Computed values

bare Si₀.₅Ge₀.₅(100)-p(2×2) with asymmetric dimers, one impact of a neutral 50 eV Ar atom, normal incidence, aimed 0.1 Å from the middle of the widest gap between the top atoms, path passing 0.51 Å from Ge 2.9 Å below the top and 1.52 Å from Ge 4.3 Å below the top, slab at 0 K by PBEsol on r²SCAN geometries (remark: not checked against measurements; the slab is thin for this impact; not converged with the k-mesh; one trajectory, not a mean) => permanent energy change of the relaxed substrate and any sputtered or scattered species at rest, referenced to the unbombarded substrate and free projectile 6.55 eV
diffusion of the Si vacancy along the coincidence interface of Si-terminated CoSi2(111) with Ru(0001), matched at 7:13 surface cells, rotated by 5.2°, Ru strained by 2% and 2% by r²SCAN (remark: this method missed its lab check; an idealized interface) => migration barrier in the easiest direction minus the bulk's, plus the segregation energy -0.89 eV
monoclinic ZrO₂ in P2₁/c, fluorine-hafnium pair (FO–HfZr), charge 0, spin 1/2, on the O site with 3 Zr at a mean 2.09 Å, about C1 symmetry, nucleus: Zr with 7 O at 2.07 to 2.26 Å, 3.39 Å from the atom with the most spin by PBEsol on HSE06 geometries (remark: not checked against measurements) => ⁹¹Zr quadrupole coupling constant CQ -27.3 MHz
a free-standing (001) film of 5 cation layers cut from β (C2/m) Ga2O3, indexed on a 12.2 × 3.0 × 5.8 Å cell, bare by r²SCAN+rVV10 (remark: not checked against measurements) => magnitude of the in-plane relative cation–anion displacement in the middle of the slab 0.053 Å, out-of-plane polar displacement of cations relative to anions at the film centre (magnitude) 0.008 Å
Q³ α-cristobalite SiO₂(101) surface (4.9 SiOH nm⁻²), band of the torsion of OH bonded to Si (mixed with the torsion of OH bonded to B; one mode per cell) at the reacting site before the step B-O-H* + HfCl4 → B-O-HfCl3* + HCl (earlier: BCl3 binds at O-H and loses Cl as HCl, then H2O replaces the grafted group's Cl with OH, releasing HCl (twice)), 1.6 nm² surface cell by PBEsol (remark: such values missed their lab check in r2SCAN+rVV10) => harm. freq. 573 cm⁻¹
B-O bond breaking by aqueous H₃PO₄ etchant in a B(OH)₂-OSi(OH)₃ cluster model of BSG (borosilicate glass), no further explicit waters, etchant at 1 mol/L, associative path by ωB97M-V/SMD//B3LYP-D4 (remark: this method missed its lab check; the change with temperature is unreliable) => activation free energy at 80 °C (largest rise from the reactants or any earlier minimum) 62.0 kJ/mol, decadic logarithm of the Eyring–Polanyi rate per bond in s⁻¹ at 80 °C with etchant at 1 mol dm⁻³ 3.7, activation free energy at 160 °C (largest rise from the reactants or any earlier minimum) 76.9 kJ/mol, decadic logarithm of the Eyring–Polanyi rate per bond in s⁻¹ at 160 °C with etchant at 1 mol dm⁻³ 3.7
amorphous InGaZnO₄ surface model (OH coverage = 6.9 nm⁻²), band of the Al-O stretch of O bonded to Al, Ga and In (mixed with the In-O stretch of O bonded to Al, Ga and In; one mode per cell) at the reacting site before the step O-AlMe(OiPr)* + H2O → O-Al(OH)(OiPr)* + CH4 (earlier: AlMe2(OiPr) monomer binds at O-H and loses Me as CH4), 1.2 nm² surface cell by rev-vdW-DF2 (remark: not checked against measurements; one small patch, and a learned potential made the glass) => integrated IR absorption intensity per cell, polarised along the surface normal 16 km/mol
amorphous 3:2:1 indium-gallium-zinc oxide, O atom (bonded to 3 In; to 4 In without the defect; 2.41 Å from the defect) at an O vacancy holding one H (charge +1; as H on metal; the missing O was bonded to 2 In, 1 Ga and 1 Zn; nearest metals Ga at 1.9 Å, Zn at 2.1 Å, In at 2.3 Å, In at 2.7 Å and In at 3.2 Å) by r²SCAN (remark: not checked against measurements; a learned potential made the glass; without the cell's charged background, about 0.2 eV higher per unit of positive charge; with the core hole its sign may differ) => initial-state O 1s binding energy relative to the average for oxygen in the defect-free film -0.06 eV, initial-state ΔBE(O 1s) vs. the same atom without the defect 0.18 eV
TiSi₂O₆ in the amorphous state, one NH3 molecule, at one cell's bottleneck, in a ring of 3 Ti, 3 Si and 6 O atoms, centred 1.84 Å from the nearest atom of the undisturbed glass, closest contact H to O 2.00 Å by transition-state theory on r²SCAN+rVV10 (remark: not checked against measurements; a learned potential made the glass; uncertain by an order of magnitude or more; a real film may be far more permeable) => decadic logarithm of the gas permeability coefficient in mol·m⁻¹·s⁻¹·Pa⁻¹ for that cell at infinite dilution and 200 °C -20.5, decadic logarithm of the gas permeability coefficient in mol·m⁻¹·s⁻¹·Pa⁻¹ for that cell at infinite dilution and 400 °C -19.1, decadic logarithm of the gas permeability coefficient in mol·m⁻¹·s⁻¹·Pa⁻¹ for that cell at infinite dilution and 900 °C -17.5
CH₃NHCH₂CH₂N(CH₃)CH₃ adsorbed on the (101̄1) facet of Ni₂Al₃ with Al as the terminating layer by rev-vdW-DF2 (remark: this method missed its lab check) => adsorption energy ΔE_ads (exothermic negative) -1.89 eV, ΔE_form with CH₄, NH₃ and H₂ gases as the energy reference 3.10 eV
Mg-Hf co-doped h-BN-like AlN (16.7% Mg, 16.7% Hf of cation sites), constrained to be planar, epitaxially strained to the (0001) plane of the wurtzite phase at +3% biaxial strain, single Al₃₂Mg₈Hf₈N₄₈ SQS by r²SCAN+rVV10 => volume per cation 21.03 Å^3, axial ratio c/a 1.312, mean in-plane stress (tensile positive) -9.8 GPa
rutile GeO₂, oxygen vacancy (VO), spin magnetic moments of 1 and 0 μB in charge states +1 and 0, respectively by HSE06 (remark: one charge is never the lowest (negative U)) => generalised configuration coordinate offset ΔQ between the +1 and 0 charge states 2.69 amu^½ Å, maximum ionic displacement between the +1 and 0 charge states 0.19 Å
Ag_5 on bare Si(100)-p(2×2) featuring buckled surface dimers, no passivation, most favorable adsorption geometry found, cluster unreacted with the surface by PBEsol (remark: the same calculation in r2SCAN+rVV10 missed its lab check; may include a change of the surface itself) => binding energy per atom relative to isolated adatoms (positive = bound) 0.22 eV, adatom detachment energy (one atom, final state an isolated adatom) 0.33 eV
SiC in P6₃mc, boron interstitial at an a-type edge dislocation threading along [0001], 4H stacking, [0001] line with b = 1/3⟨11-20⟩, glide on (11̄00), lowest-energy reconstruction found for the core, single defect per 10.1 Å length of dislocation by HSE06 on r²SCAN geometries (remark: not checked against measurements) => stable q (core site, EF − EV = Eg/2) 0.00 e, stable q (bulk site, EF − EV = Eg/2) 1 e, Fermi level above the bulk VBM at which the defect at the core changes between charge states +1 and 0 1.42 eV, Fermi level above the bulk VBM at which the defect at the core changes between charge states 0 and -1 1.68 eV, ε(+3/+2) − E_VBM in the bulk 0.96 eV, ε(+2/+1) − E_VBM in the bulk 1.50 eV
Al₃Ti in I4/mmm, free-standing [110] NW (diameter 1.33 nm), D0₂₂ structure, 48 atoms per repeat, Al₃₆Ti₁₂, 300 K, current along the wire axis by r²SCAN (remark: not checked against measurements; magnetic here, unlike the bulk, perhaps spuriously) => conductance in the ballistic limit 4.81 G₀, area-normalized ballistic conductance 0.269 ×10¹⁵ S/m², area-normalized ballistic conductance relative to bulk 0.544, conductivity relative to bulk at the same constant relaxation time 0.193, majority-spin fraction of the ballistic conductance 48 %
outward diffusion of F at the Si/Ti-terminated TiSi(210) surface, axes b < c < a, 1.0 F atoms/nm², from its most stable site up to 2.15 Å deep to that on the surface by BEEF-vdW + harmonic transition-state theory on rescaled rev-vdW-DF2 geometries and vibrations (remark: not checked against measurements; a host atom moved far off its site) => log10 k (k in s⁻¹) at 200 °C 8.7, log10 k (k in s⁻¹) at 300 °C 9.4, log10 k (k in s⁻¹) at 400 °C 9.9
PH* → H* + P* on Si-terminated Mo₅Si₃(110) by rev-vdW-DF2 (remark: this method missed its lab check; the barrier may be too low, as DFT didn't follow the whole path) => forward barrier Ea,fwd, referenced to the adsorbed reactant 0.17 eV
GeSe₂ in the amorphous state, reaction Se-Se + HCl → Se-Cl + H-Se of one molecule with one Se-Se bond, at one 2.44 Å bond picked as typical, with the attacked Se bonded to 1 Ge and 1 Se, and the leaving Se to 1 Ge and 1 Se at an angle of 93° to the bond by rev-vdW-DF2 on r²SCAN+rVV10 geometries (remark: not checked against measurements; a learned potential made the glass) => energy of the molecular precursor state relative to the gas-phase molecule plus the empty glass -0.48 eV
rutile TiO2 in P42/mnm, Mo on Ti's site, net spin 2 μB at charge 0 and 3 μB at charge -1, in a metastable form at charge 0 by HISS (remark: the carrier changes its orbital on the way; depends on the cell's size; from an extrapolated curve; such barriers missed their lab check, and real ones can be far lower) => classical activation energy for electron capture at charge 0, from the CC diagram 0.00 eV
zincblende GaAs, nitrogen-selenium pair (NAs–SeAs), q = +1, point group Cs by RPBE at r²SCAN's lattice => average distance between the defect N and its 4 neighbouring Ga atoms in a supercell of 64 lattice sites sampled at a single k-point 2.079 Å
amorphous Ga-Zn oxide (Ga:Zn = 5:1), O atom (bonded to 3 Ga; 2.65 Å from the defect) at an O vacancy (charge 0; the missing O was bonded to 3 Ga; nearest metals Ga at 1.4 Å, Ga at 1.6 Å, Ga at 2.0 Å, Ga at 2.8 Å and Zn at 3.1 Å) by LAK on r²SCAN geometries (remark: such values missed their lab check; a learned potential made the glass) => ¹⁷O quadrupolar coupling constant C_Q 5.35 MHz
the reaction Al(hfac)(CH3)2* → Al(CH3)2* + hfac* on Al/Cu-terminated θ-CuAl2(101), hfac: hexafluoroacetylacetonate by harmonic transition-state theory on optB88-vdW//rev-vdW-DF2 (remark: the same calculation in rev-vdW-DF2 missed its lab check on barriers; no saddle, and the path may rise further) => base-10 logarithm of the forward reaction rate constant in s⁻¹ at 200 °C 6.0, base-10 logarithm of the forward reaction rate constant in s⁻¹ at 300 °C 7.6, base-10 logarithm of the forward reaction rate constant in s⁻¹ at 400 °C 8.7, log10 of the reaction probability per incident gas molecule at 300 °C 0.0
single-layer α-In₂Se₃-structured Al₂Se₂Te with atomic planes Se/Al/Te/Al/Se from the bottom up, uniform polarization switching, lattice not relaxed, at the highest-energy point of the path by r²SCAN+rVV10 (remark: not checked against measurements) => longest Al-Te distance for 6-coordinate Al 3.18 Å
clean MgO(100), ordered monolayer of the phosphonic acid C10H6F17O3P (R-PO(OH)2 → RPO3H* + H*, R = 1H,1H,2H,2H-perfluorodecyl, H* on a surface anion), molecules packed at 3.25 per nm², 2 to a cell by rev-vdW-DF2 (remark: this kind of calculation missed its lab check; such tilts were far too large) => average tail tilt angle from the surface normal 33.5 degrees
polar orthorhombic (Pca21) HfO2 with Y on 12.5% of the cation sites and compensating vacancies on 3.12% of the O sites, (111) film at 0% biaxial strain, one quasi-random Hf28Y4O62 cell, uniform polarization reversal through the tetragonal structure by r²SCAN+rVV10 (remark: not checked against measurements; the tetragonal structure is distorted) => ΔEsw (switching barrier) 40.6 meV per formula unit, energy of the switched state referenced to the as-built state, dopants staying on the same sites 35.8 meV per formula unit, spontaneous polarization Ps (half the switched charge along c) 37.4 μC/cm², projection of the spontaneous electric polarisation onto the film normal 21.7 μC/cm²
diamond-cubic Ge, phosphorus–vacancy pair (E center) (PGe–VGe), at the measured lattice, charge 0, spin 1/2, about Cs symmetry, nucleus: Ge with 4 Ge at 2.44 to 2.49 Å, 5.86 Å from the atom with the most spin, mean of 2 alike by r²SCAN on HSE06 geometries (remark: probably depends on the cell's size; sensitive to the k-mesh) => net unpaired spin inside the atomic Voronoi polyhedron 0.036 electrons
amorphous oxide of Ga and Zn in the atomic ratio 1:1, Zn atom (with a share of the trapped electrons; neighbours O at 1.92, 2.04 and 2.37 Å; nearest metal Ga at 2.51 Å; 3.38 Å from the defect) at interstitial H (charge -1; as a hydroxyl; nearest metals Zn at 2.5 Å, Ga at 2.5 Å, Zn at 2.5 Å, Ga at 2.6 Å and Ga at 3.0 Å) by r²SCAN (remark: not checked against measurements; a learned potential made the glass; metals trap two of the electrons; includes a lasting rearrangement of the glass; without the cell's charged background, about 0.2 eV higher per unit of positive charge; with the core hole its sign may differ) => initial-state Zn 1s binding energy relative to the average for zinc in the defect-free film 0.77 eV, initial-state ΔBE(Zn 1s) vs. the same atom without the defect 0.72 eV
amorphous 2:3:1 indium-gallium-zinc oxide, In atom (bonded to 6 O; 3.91 Å from the defect) at an O vacancy (charge 0; the missing O was bonded to 2 In and 2 Ga; nearest metals Ga at 1.7 Å, In at 1.9 Å, Ga at 2.6 Å, In at 2.7 Å and Ga at 3.6 Å) by r²SCAN (remark: not checked against measurements; a learned potential made the glass; with the core hole its sign may differ) => initial-state In 1s binding energy relative to the average for indium in the defect-free film -0.10 eV, initial-state ΔBE(In 1s) vs. the same atom without the defect -0.02 eV
amorphous oxide of In and Zn in the atomic ratio 1:1, O atom (neighbours Zn at 2.10 Å (which has 4 O), In at 2.19 Å (5 O), Zn at 2.21 Å (5 O), In at 2.30 Å (6 O); 2.35 Å from the defect) at an O vacancy (charge +2; the missing O was bonded to 2 In and 2 Zn; nearest metals Zn at 2.1 Å, In at 2.3 Å, Zn at 2.5 Å, In at 3.0 Å and In at 3.6 Å) by LAK on r²SCAN geometries (remark: such values missed their lab check; a learned potential made the glass; includes a lasting rearrangement of the glass) => ¹⁷O quadrupolar coupling constant C_Q 2.39 MHz, asymmetry parameter η of the electric field gradient tensor 0.58
monoclinic HfO2 in P21/c, Sc on Hf's site next to W on Hf's site, in its lowest form at each charge by DD-r²SCAN (remark: not checked against measurements) => relaxation volume ΔV_rel of the 0 charge state -4.3 Å^3
Mo in Im-3m, F-H pair (F off-centre on a vacant Mo site and interstitial H), 108-site supercell, 2.13 Å apart, sharing no host neighbours, F beside 5 Mo, H beside 3 Mo by RPBE on rescaled r²SCAN geometries (remark: not checked against measurements; may include binding to the vacancy beside F; the interaction reaches far, so further shells and periodic images may matter) => E_bind (> 0 attractive, < 0 repulsive) 0.848 eV
Mn substituting for Ni at the (101) twin boundary in MnP-type NiSi, 1.98 solute atoms per nm² by PBEsol + Landauer transport (remark: the same calculation in r2SCAN missed its lab check on pure metals' clean boundaries; a lower structure may exist; the solute hardly binds there; the solute's site lies off the boundary plane; the functionals differ widely on the added resistance; what a magnetic solute adds depends strongly on the functional; may not be converged) => excess specific resistance relative to the clean boundary 0.23 fΩ m², Sharvin-corrected specific resistance 1.83 fΩ m², mean electron reflectance 53.7 %, ballistic Landauer conductance per unit area 0.2929 ×10¹⁵ S/m²